Simulation summary

Task: estimate the GGA-PBEsol result for SrSiTeO6 [P-6c2].
Answer: V/N 12.8 A^3/atom